DFT results

In3PAs2 (I-4m2), (100) surface, 4.3 Å film by PBEsol → E_surf 0.49 J m-2